Calculated properties

According to SCAN, a substitutional titanium impurity at the tantalum site (Ti$_\text{Ta}$) in AgTaO$_{3}$ [R$\bar{3}$c, No. 167] (1 in 8) (remark: doubtful: it includes the strain energy of another functional's geometry) has a ΔE$_{sub}$ of 1.45 eV. According to LDA, Ga substituting for Sn (site 3 of 3) in CuSn3O4 [P4mm] (1 in 12) (remark: doubtful: it includes the strain energy of another functional's geometry) has a ΔE$_{sub}$ of -0.07 eV. According to RPBE, Al substituting for Fe in FeCoNi2B4 [Pm] (1 in 4) (remark: doubtful: it includes the strain energy of another functional's geometry) has a ΔE$_{sub}$ of 1.21 eV. At the PBE level, a substitutional gallium impurity at the germanium site (Ga$_\text{Ge}$) (site 2 of 2) in SnGe$_{2}$WO$_{8}$ [Cmm2, No. 35] (1 in 4) (remark: doubtful: it includes the strain energy of another functional's geometry) shows a ΔE$_{sub}$ of -1.68 eV. According to TPSS, a substitutional indium impurity at the germanium site (In$_\text{Ge}$) in ordered Ge$_{0.25}$Si$_{0.75}$ [R$\bar{3}$, No. 148] (1 in 8) (remark: doubtful: it includes the strain energy of another functional's geometry) has a ΔE$_{sub}$ of 0.58 eV. According to PBEsol, a substitutional tantalum impurity at the niobium site (Ta$_\text{Nb}$) in cubic pyrochlore Ca$_{2}$Nb$_{2}$O$_{7}$ (1 in 8) (remark: doubtful) has a ΔE$_{sub}$ of -0.62 eV. According to PET-OMat-S (machine-learned potential), W substituting for Zr in Hf2Zr2CN3 [R-3m] (1 in 8) has a ΔE$_{sub}$ of 3.73 eV. At the PBE level, N substituting for O in rutile TiO2 [P42/mnm] (1 in 16) shows a ΔE$_{sub}$ of 4.94 eV. At the r2SCAN+rVV10 level, a substitutional antimony impurity at the germanium site (Sb$_\text{Ge}$) in Ti$_{4}$GeC$_{3}$ [P$\bar{4}$3m, No. 215] (1 in 4) (remark: doubtful: it includes the strain energy of another functional's geometry) shows a ΔE$_{sub}$ of -0.14 eV. At the PET-OMAD-S+D3(BJ) (machine-learned potential) level, a substitutional silicon impurity at the gallium site (Si$_\text{Ga}$) in GaBAs$_{2}$ [R3m, No. 160] (1 in 7) shows a ΔE$_{sub}$ of 0.28 eV. According to PBE, Zn on the Al site in Ag6AlBi [Pmm2] (1 out of 4) has a ΔE$_{sub}$ of 0.14 eV. At the PET-MAD-S 1.6 (machine-learned potential) level, a substitutional arsenic impurity at the germanium site (As$_\text{Ge}$) (next to 2 Ge and 2 Si) in ordered Ge$_{0.4}$Si$_{0.6}$ [P$\bar{1}$, No. 2] (1 in 16) shows a ΔE$_{sub}$ of 0.24 eV. According to PET-OMat-S (machine-learned potential), a substitutional tin impurity at the bismuth site (Sn$_\text{Bi}$) in CaMg$_{2}$Bi$_{2}$ [P$\bar{3}$m1, No. 164] (1 in 12) has a ΔE$_{sub}$ of 0.56 eV. According to r2SCAN, a substitutional oxygen impurity at the fluorine site (O$_\text{F}$) in LiF (1 in 27) has a ΔE$_{sub}$ of 5.02 eV. At the PBE level, a substitutional zinc impurity at the gold site (Zn$_\text{Au}$) in AuCu$_{2}$AsS$_{4}$ [P$\bar{4}$2m, No. 111] (1 in 4) shows a ΔE$_{sub}$ of -1.83 eV. At the PBEsol level, a substitutional nitrogen impurity at the oxygen site (N$_\text{O}$) (site 4 of 4) in Re$_{2}$MoO$_{9}$ [Cmmm, No. 65] (1 in 18) shows a ΔE$_{sub}$ of 3.67 eV.